Calculated properties

| crystal | space group | case | theory | remark | (+3/+2) CTL above the VBM [eV] | ∂(ε(+3/+2) − E_VBM)/∂P [meV/GPa] | d(E_C − E_T)/dp, +3/+2 level [meV/GPa] |
|---|---|---|---|---|---|---|---|
| zinc-blende InP | F-43m | P on In's site next to Si on In's site, in its lowest form at each charge | DFT (r2SCAN) | the pair may not be bound | 0.02 | 4 | 81 |